DFT results

We ran SevenNet-l3i5+D3(BJ) (machine-learned potential) on PCl3 [P63] and found that its volume is 30.1 Å³/atom.